crystal  symmetry  case  functional  remark  result
AlGaRu(103)  I4mm  -  DFT-r2SCAN  -  E_surf 1.9 J m-2
BaPtIn2  Cmcm  -  DFT-r2SCAN  -  magnetic moment 0.0 μ_B/atom
SnAl2BeN4  Cm  -  DFT-r2SCAN  -  calculated Eg 3.0 eV
Sc3AsTe  Pnma  -  DFT-PBEsol  -  ρ_calc 5.24 g/cm³; decomposition energy (negative if stable) -1 meV per atom; density of states at the Fermi level 0.80 per eV per atom
LiCu6O8  Pc  -  DFT-r2SCAN  -  calculated Eg 0.1 eV
TcZr3Y11NaO24  P1  -  DFT-HSE06  -  calculated Eg 2.4 eV
GaZn3RbS5  P2221  P-for-S substitution (P_{S})  DFT-r2SCAN  -  room-temperature linewidth of the acceptor emission band 0.45 eV
Os3Y5  P4/ncc  -  DFT-r2SCAN  -  ΔHf -0.2 eV atom⁻¹
HgCo12Si16O41Cl8  Cm  -  r2SCAN+U+rVV10  -  volume 13 Å3/atom
AuTi2N(001)  P4/nmm  -  DFT-r2SCAN  -  E_surf 0.9 J m-2
Heusler GaFeCo2(110)  -  -  DFT-r2SCAN  -  E_surf 2.2 J m-2
Zr2Pt2N  P-3m1  (01-13) surface  DFT-r2SCAN  -  WF 3.8 eV
Cu3VSe4  P-43m  (211) surface  DFT-r2SCAN  may be polar  E_surf 0.7 J m-2
LaAlO3  Imma  O vacancy  r2SCAN, against HSE06's band edges  -  depth of the V_O donor level below the conduction band edge 1.20 eV; depth of the defect's deepest level from the nearer band edge 1.63 eV
In3Co  P42/mnm  -  r2SCAN+rVV10  -  ρ_calc 8.30 g/cm³; cohesive energy of the solid 3.25 eV atom⁻¹; density of states at the Fermi level 0.22 per eV per atom
thallium lead trichloride (TlPbCl3)  Pnma  -  DFT-HSE06  -  calculated smallest valence-to-conduction band separation at the same k-point 3.49 eV
trigonal yttrium oxysulfide  -  -  DFT-r2SCAN  -  effective electron mass mn* in the direction of lowest mass 0.64 mₑ; electron effective mass in the heaviest direction 0.87 mₑ; DOS effective mass of electrons mde 1.10 mₑ; energy separation to the next conduction band at the CBM 2.36 eV; smallest splitting between the lowest and next conduction bands near the conduction band minimum 2.03 eV; abs(Ec↑ − Ec↓) 0.00 eV
TcEuO3  Pnma  -  DFT-HSE06  -  magnetic moment 0.0 μ_B/atom
beryllium silicon nitride (BeSiN2)  Pmc21  -  DFT-HSE06  -  calculated smallest valence-to-conduction band separation at the same k-point 5.77 eV
SnAu4Pd5(010)  Cmmm  slab: large  DFT-r2SCAN  -  adsorption energy E_ads of O at the r2SCAN level 2.78 eV; E_ads of OOH (r2SCAN) 4.35 eV; r²SCAN adsorption energy difference ΔE_O − ΔE_OOH -1.56 eV
In4Zr9C6  R-3m  -  DFT-r2SCAN  -  ρ_calc 6.97 g/cm³; decomposition energy (negative if stable) 62 meV per atom; cohesive energy of the solid 6.40 eV atom⁻¹; density of states at the Fermi level 0.26 per eV per atom
trivanadium heptoxide (V3O7)  C2/m  (001) surface, slab: large  DFT-r2SCAN  -  E_ads of CO (r2SCAN) -0.12 eV
Th3As5S  C2/m  -  DFT-r2SCAN  -  ΔHf -1.4 eV atom⁻¹
Fe2MnSi3(100)  Cmmm  -  DFT-r2SCAN  -  WF 4.8 eV
PdGaF7  P-1  -  rev-vdW-DF2  -  ρ_calc 4.61 g/cm³; decomposition energy (negative if stable) 60 meV per atom
Ti3RbN4  R-3m  -  DFT-r2SCAN  -  calculated Eg 0.0 eV
Gd3NbO7  Cmcm  -  DFT-r2SCAN  -  ρ_calc 7.48 g/cm³; decomposition energy (negative if stable) -5 meV per atom; cohesive energy of the solid 7.03 eV atom⁻¹
lead uranate (PbUO4)  Pbcm  -  DFT-r2SCAN  -  bulk modulus K 86 GPa
VBO4  I-4  -  r2SCAN+rVV10  -  calculated Eg 3.3 eV
Ni3Zn2O8  R-3m  -  r2SCAN+U  -  ρ_calc 5.62 g/cm³; decomposition energy (negative if stable) 202 meV per atom
β-nickel oxalate  -  -  r2SCAN+U  -  site magnetic moment (max.) 1.70 Bohr magnetons; magnetisation μ0M 0.00 T; energy advantage of parallel spin alignment over the best alternative arrangement -18 meV per magnetic atom
Pt5Y3Se  P4/nmm  -  DFT-r2SCAN  -  ΔHf -1.3 eV atom⁻¹